{"compound": "bare W(110)", "system": "F atom (bonded to W of the surface) of reacted hexafluorobutadiene (split into 3 × F (on W) and C4F3 (on W)), coverage 0.88 per nm²", "method": "PBEsol ΔSCF on r²SCAN+rVV10 geometries", "remark": "not checked against measurements; other products may be lower", "core-level F 1s binding-energy shift (relative to F bonded to C in gaseous C4F6, F-C 1.31 Å, after adding the adsorbate-free surface's work function) [eV]": -6.00}
{"compound": "the aqueous cleavage of the Ge-O bond of Ge(GeH3)3-OH (a cluster model of germanium) by acid hydrolysis with H3O⁺", "system": "3 further explicit waters, etchant at 1 mol/L, associative path", "method": "LC-ωPBE-D3(BJ)/SMD//B3LYP-D4", "remark": "this method missed its lab check; the vibrations don't confirm a saddle", "Gibbs energy of the second transition state relative to the separated reactants (Ge-O breaks and H transfer, 25 °C) [kJ/mol]": 31.5}